[rev-vdW-DF2] a bilayer of H-WSeTe (Se-W-Te from the bottom) midway between AbA BaB and AbA CbC stacking, sites lettered from the bottom, anions in capitals (remark: not checked against measurements; sensitive to the choice of valence shells): total energy minus that of the AbA BaB stacking sequence = 33.37 meV per unit cell, vertical distance between the nearest atomic planes of adjacent layers = 3.464 Å
[DFT (LDA)] a bilayer of H-WSTe (Te-W-S from the bottom) on H-WSTe (S-W-Te from the bottom) in AbA CbC stacking, sites lettered from the bottom, anions in capitals (remark: not checked against measurements): total energy minus that of the AbA BaB stacking sequence = 67.17 meV per unit cell, vertical distance between the nearest atomic planes of adjacent layers = 3.816 Å, rigid-layer shear mode frequency = 1.5 cm^-1, interlayer breathing frequency ω_LB in the rigid-layer model = 19.9 cm^-1